{"formula": "cubic antiperovskite Na3OCl", "case": "biaxially strained by +2% in the (001) plane, cell otherwise fixed", "xc": "LDA", "calculated lowest direct bandgap [eV]": 2.026}
{"formula": "ordered Hf0.2Zr0.8O2", "sg": "I4/mmm", "xc": "WC", "calculated lowest direct bandgap [eV]": 3.440}